| Compound | Symmetry | System | Functional | Mean H–Zn distance over 2 neighbors of the defect H atom in a 64-site cell with one k-point [angstrom] | net μ_spin [Bohr magnetons] |
|---|---|---|---|---|---|
| zinc-blende ZnS | F-43m | vacancy of S next to interstitial H, charge +1, C2v symmetry | r²SCAN | 1.787 | 0 |